When the etch step F2(g) → F (on a further Ge and a further Si) + F (on a further Si), with the surface's Ge-Si parted (the first reaction of F2 near the Si-Ge back bond of (*Ge)SiF3; once the site has reacted with 2 F2; Ge in place of three of the site's Si neighbours) on Si(100)-(2×1):F with one F on each dimer atom (1.18 nm² supercell) is calculated with rev-vdW-DF2//r²SCAN+rVV10 (remark: r2SCAN+rVV10 missed its lab check on barriers; a lower path may exist; another bond may react more easily; the saddle may be that of another motion), the activation barrier (from the adsorbed state) is 0.16 eV, the transition-state energy (relative to the separated reactants) is 0.06 eV, the reverse barrier is 5.75 eV and the overall barrier (largest rise from any state to a later one) is 0.16 eV.
When the reaction AlH(acac)* → AlH* + acac* on Al-terminated RuAl(100) (acac: acetylacetonate) is calculated with harmonic transition-state theory on RPBE//rev-vdW-DF2 (remark: an earlier saddle may be higher; the saddle is mainly another motion than the bond's breaking), the log10 of the forward rate constant in s⁻¹ (200 °C) is 1.6, the log10 of the forward rate constant in s⁻¹ (300 °C) is 3.9, the log10 of the forward rate constant in s⁻¹ (400 °C) is 5.5 and the log10 of the backward rate constant in s⁻¹ (300 °C, per site at unit coverages) is 11.3.
We ran RPBE//rev-vdW-DF2 on the reaction Ru(cymene)(tmm)(g) + 14 O2(g) → Ru(s) + 14 CO2(g) + 10 H2(g) (cymene: p-cymene, tmm: trimethylenemethane) (remark: this method missed its lab check, putting depositions too far uphill) and found that its electronic reaction energy is -54.23 eV, its reaction free energy with each gas at 1 bar (200 °C) is -60.53 eV, its reaction free energy with each gas at 1 bar (300 °C) is -61.54 eV and its reaction free energy with each gas at 1 bar (400 °C) is -62.58 eV.
When polar orthorhombic (Pca21) Hf0.5Zr0.5O2 with Ce on 9.38% of the cation sites (no applied stress, random alloy modelled by one Zr15Hf14Ce3O64 SQS, single-domain, axis convention: 1 the longest axis, 3 parallel to P on the fluorite-referenced branch) is calculated with r2SCAN (remark: not checked against measurements), the piezoelectric constant e33 is -1.46 C/m², the piezoelectric constant e31 is -1.80 C/m², the piezoelectric constant e32 is -1.59 C/m², the piezoelectric constant e15 is -0.25 C/m² and the piezoelectric constant e24 is 0.67 C/m².
When C2H6O2(aq) (singlet, protonated at alcohol O ×2; ligand, in any protonation state: ethylene glycol) is calculated with B3LYP-D4/C-PCM with no outer waters, the highest harmonic wavenumber is 3777 cm-1.
When gaseous SiMe2(OMe)2⁺ (doublet, cation of: dimethoxydimethylsilane) is calculated with ωB97X-D3(BJ), the shortest Si-C distance (center to ligand) is 1.837 Å, the longest Si-C distance (center to ligand) is 2.152 Å, the Si-O distance (center to ligand) is 1.589 Å, the C-Si-C angle is 101 degrees, the smallest C-Si-O angle is 99 degrees and the largest C-Si-O angle is 121 degrees.
When gaseous Ni(C7H14NS2)2 (C7H14NS2 has SMILES CCCCN(CC)C(=S)[S-]) (from the crystal with space group P21/c, 2 formula units per primitive cell) is calculated with rev-vdW-DF2, the dipole moment is 0.39 D, the lowest harmonic wavenumber is 10 cm-1 and the mean Ni-S bond length is 2.199 Å.
When gas-phase negative ion formation via e⁻ + MoOBr4 → MoBr4 + O⁻ is calculated with CCSD(T)//ωB97X-D3(BJ) (remark: not checked against measurements; some of this molecule's thresholds have a large triples correction), the thermochemical threshold energy at 0 K is 3.33 eV.
We ran r2SCAN on a Zn atom (bonded to 4 O; 3.22 Å from the defect) at an O vacancy holding two H (charge +2; as one H on metal and a hydroxyl; the missing O was bonded to 2 In and 2 Zn; nearest metals Zn at 1.9 Å, In at 2.2 Å, In at 2.2 Å, Zn at 2.6 Å and Zn at 3.5 Å) in amorphous mixed oxide of indium, gallium and zinc in the atomic proportions 2:1:1 (remark: such values missed their lab check; a learned potential made the glass) and found that its quadrupole coupling C_Q of ⁶⁷Zn is 14.1 MHz and its field-gradient asymmetry η is 0.72.
We ran LDA on r²SCAN+rVV10 geometries on Y-doped 180° (010) domain wall (Y on the Hf site) in the polar orthorhombic Pca2_1 phase of Hf0.5Zr0.5O2 (Pbca-like wall with tetragonal mode reversed and polar layers in registry, layered cation order along c, q = -1, defect at (0, 0, 0) in the nonpolar parent cell, one defect per 53 Å² of wall) (remark: not checked against measurements; uncorrected for its images' field, which can attract the wall) and found that its binding energy to the wall (positive if they attract) is 0.036 eV and its size of its energy difference between the two domains is 0.001 eV.
We ran ωB97M-V//ωB97X-D3(BJ) on gaseous n-C3F7OCF=CF2 (name: perfluoro(propyl vinyl ether)) and found that its C 2p share of the extra electron's orbital in the relaxed anion is 59 %, its C 2s share of the extra electron's orbital in the relaxed anion is 15 %, its F 2p share of the extra electron's orbital in the relaxed anion is 15 %, its share of the extra electron's orbital in the relaxed anion that lies outside the free atoms' occupied shells is 9 % and its root-mean-square radius of the extra electron's orbital in the relaxed anion is 1.6 Å.
When initially clean InP(110) with 4.1 adsorbed HBr molecules per nm² (1.47 nm² supercell) is calculated with HSE06//r²SCAN+rVV10 (remark: r2SCAN+rVV10 missed its lab check on level shifts), the highest occupied level of the slab's upper half (relative to vacuum) is -6.79 eV and the lowest unoccupied level of the slab's upper half (relative to vacuum) is -4.83 eV.